Pb7GaSn (P312) by LAK (remark: doubtful) -> mixing enthalpy with respect to P-31m Pb7Sn2 and P-31m Pb7Ga2 -8.466 meV per atom